* orthorhombic VBiO₄, vanadium monovacancy (v_V): r2SCAN with HSE06 band edges (remark: further charges may be stable) transition level above valence band (+3/+2) 0.68 eV, transition level below conduction band (+3/+2) 3.05 eV, transition level above valence band (+2/+1) 1.53 eV, transition level below conduction band (+2/+1) 2.20 eV, transition level above valence band (+1/-1) 1.67 eV, transition level below conduction band (+1/-1) 2.06 eV
* defect chalcopyrite Ga₂ZnSe₄, Se antisite on the Zn site (SeZn): DD-RSH-CAM transition level above valence band (-1/-2) 2.17 eV, transition level below conduction band (-1/-2) 0.82 eV
* DyPS₄ (I4₁/acd, no. 142), Dy monovacancy (VDy), Wyckoff position 8a (0, 0.25, 0.38): HSE (remark: 4f levels left out) transition level above valence band (+2/+1) 0.07 eV, transition level below conduction band (+2/+1) 3.14 eV, transition level above valence band (+1/-1) 1.19 eV, transition level below conduction band (+1/-1) 2.02 eV, transition level above valence band (-1/-3) 1.56 eV, transition level below conduction band (-1/-3) 1.64 eV
* TiAl₂MgO₆ (R3, no. 146), Ga-for-Ti substitution (GaTi): HSE (remark: further charges may be stable) transition level above valence band (+1/0) 0.36 eV, transition level below conduction band (+1/0) 4.88 eV, transition level above valence band (0/-1) 0.91 eV, transition level below conduction band (0/-1) 4.33 eV
* Sr₂BaAs₂ (P-3m1, no. 164), Ho-for-Sr substitution (HoSr): r2SCAN+rVV10 with HSE06 band edges (remark: 4f levels left out) transition level above valence band (+1/0) 1.98 eV, transition level below conduction band (+1/0) 0.04 eV
* 27R-SiC, Al-for-C substitution (AlC), Wyckoff position 3a (0, 0, 0.03): r2SCAN with HSE06 band edges transition level above valence band (+3/+1) 0.97 eV, transition level below conduction band (+3/+1) 1.95 eV
* CuAu-I ordered GaInAs₂, C-for-As substitution (CAs): HSE transition level above valence band (0/-1) 0.02 eV, transition level below conduction band (0/-1) 0.68 eV
* cubic diamond (C), S-Be pair (SC–BeC): HSE (remark: at or just beyond a band edge in HSE06) transition level above valence band (+1/0) -0.05 eV, transition level below conduction band (+1/0) 5.36 eV
* BeMgSi₂P₄ (I-4, no. 82), Al-for-Be substitution (AlBe): r2SCAN with HSE06 band edges transition level above valence band (+1/0) 1.93 eV, transition level below conduction band (+1/0) 0.05 eV
* monoclinic ZrO₂, Nb-for-Zr substitution (NbZr): HSE transition level above valence band (+1/0) 3.79 eV, transition level below conduction band (+1/0) 1.42 eV, transition level above valence band (0/-1) 4.43 eV, transition level below conduction band (0/-1) 0.77 eV
* TaMg₂N₃ (C2/m, no. 12), Li-for-Mg substitution (LiMg), Wyckoff 2d, x = 0, y = 0.5, z = 0.5: DD-RSH-CAM transition level above valence band (0/-1) 0.00 eV, transition level below conduction band (0/-1) 2.39 eV
* A-type La₂O₃, Y-N pair (YLa–NO): PBE0 (remark: the host may rearrange around N_O–Y_La(+4); the host may rearrange around N_O–Y_La(+3)) transition level above valence band (+4/+3) 2.05 eV